At the hybrid DFT (HSE06) level, Hf2CrZn (P4/mmm) shows an electronic DOS in a window of about ±0.2 eV centered on the Fermi energy of 0.651 states/eV per atom and an average electron speed at the Fermi level of 3.591 10⁵ m/s.